Calculated properties

monoclinic Cd3ZnMg2Se3Te3 [Cm] was studied in PET-MAD-S 1.6 (machine-learned potential), where its average volume per atom equals 30.1 Å3/atom.
Within hybrid DFT (HSE06), cubic In2MnV [F-43m] (remark: without LO-TO splitting) is found to have a highest-frequency Γ mode without LO–TO splitting of 155 1/cm.